isolated neutral He–W atom pair, pair energy minus the sum of the isolated-atom energies, lowest state found / scalar-relativistic r²SCAN (remark: not checked against measurements; lacks spin-orbit coupling, which matters here) / two-body interaction energy at 1.2 Å separation 8.718 eV / two-body interaction energy at 1.3 Å separation 5.695 eV / two-body interaction energy at 1.4 Å separation 3.859 eV / two-body interaction energy at 1.5 Å separation 2.773 eV / two-body interaction energy at 1.6 Å separation 1.973 eV / two-body interaction energy at 1.8 Å separation 1.028 eV